With SCAN, we obtain for chalcopyrite LiInS2 [I-42d] an average electron effective mass of 0.32 m_0.